Au2 Cu1 In1 in I-4m2 by GGA-PBEsol => mean atomic volume 16.5 Å³ per atom